Simulation summary

formula	space group	system	theory	displacement u⊥ from the bulk lattice site (normal to the vicinal plane, positive outwards) [Å]	average change from bulk in the lengths of bonds to neighboring atoms [%]	centre of the occupied d band (εd − EF) [eV]
cubic tungsten	Im-3m	kink in the [001]-directed step bounding the (110) terrace, unreconstructed kinked (10 5 -1) surface with 6.7 Å terraces and a kink every 7.9 Å, mean over W sites with CN = 10 (r_cut = 3.28 Å)	DFT (PBEsol)	-0.06	-1.6	-2.56